{"formula": "tetragonal TiTaN", "sg": "P4/nmm", "case": "+0.5% biaxial strain in the (100) plane", "xc": "DFT-PBE", "c lattice constant [angstrom]": 8.114, "density ρ [g/cm^3]": 10.48, "avg. NN distance rNN [angstrom]": 2.221, "shortest Ti nearest-neighbour distance [angstrom]": 2.259, "largest Ti–ligand distance in the first coordination shell [angstrom]": 2.259}
{"formula": "hexagonal VTaN2", "sg": "P-6m2", "case": "+1.2% biaxial strain in the (10-10) plane", "xc": "DFT-PBE", "c lattice constant [angstrom]": 5.611, "density ρ [g/cm^3]": 10.73, "avg. NN distance rNN [angstrom]": 2.140, "shortest Ta nearest-neighbour distance [angstrom]": 2.215, "largest Ta–ligand distance in the first coordination shell [angstrom]": 2.229, "strain perpendicular to the (10-10) plane [%]": -0.612}
{"formula": "orthorhombic SiO2", "sg": "Ima2", "measured": "SiO2 (phase not stated): density = 2.65 g/cm³ (crystalline)", "xc": "DFT-PBEsol", "c lattice constant [angstrom]": 5.143, "density ρ [g/cm^3]": 1.827, "avg. NN distance rNN [angstrom]": 1.616, "minimum distance from Si to any other atom [angstrom]": 1.609}
{"formula": "monoclinic ordered W0.5Mo0.5O3", "sg": "P21", "case": "-1.5% uniaxial strain along [010]", "xc": "DFT-PBEsol", "remark": "doubtful", "c lattice constant [angstrom]": 7.559, "shortest W nearest-neighbour distance [angstrom]": 1.769, "largest W–ligand distance in the first coordination shell [angstrom]": 2.135}
{"formula": "rhombohedral AlInScYO6", "sg": "R3", "case": "+3% uniaxial strain along [1-100]", "xc": "DFT-PBE", "c lattice constant [angstrom]": 14.19, "density ρ [g/cm^3]": 5.062, "avg. NN distance rNN [angstrom]": 2.024, "shortest O nearest-neighbour distance [angstrom]": 1.932, "largest O–ligand distance in the first coordination shell [angstrom]": 2.438, "average transverse strain [%]": -1.019}
{"formula": "InTe", "sg": "P63/mmc", "case": "+1.6% uniaxial strain along [11-20]", "measured": "unstrained InTe (tetragonal, I4/mcm): density = 6.29 g/cm³", "xc": "PBE+D3(BJ)", "c lattice constant [angstrom]": 17.52, "density ρ [g/cm^3]": 5.637, "avg. NN distance rNN [angstrom]": 2.825, "shortest Te nearest-neighbour distance [angstrom]": 2.860, "largest Te–ligand distance in the first coordination shell [angstrom]": 2.868, "average transverse strain [%]": -0.404}
{"formula": "AlBNP", "sg": "P-6m2", "case": "-1% uniaxial strain along [11-20]", "xc": "PBE+D3(BJ)", "c lattice constant [angstrom]": 6.501, "density ρ [g/cm^3]": 2.466, "avg. NN distance rNN [angstrom]": 1.815, "shortest N nearest-neighbour distance [angstrom]": 1.816, "largest N–ligand distance in the first coordination shell [angstrom]": 1.819, "average transverse strain [%]": 0.169}
{"formula": "trigonal Zn5MgO6", "sg": "P3m1", "case": "+1.5% biaxial strain in the (10-10) plane", "xc": "DFT-PBEsol", "c lattice constant [angstrom]": 15.83, "density ρ [g/cm^3]": 5.150, "avg. NN distance rNN [angstrom]": 1.981, "shortest Mg nearest-neighbour distance [angstrom]": 1.966, "largest Mg–ligand distance in the first coordination shell [angstrom]": 1.996, "strain perpendicular to the (10-10) plane [%]": -1.665}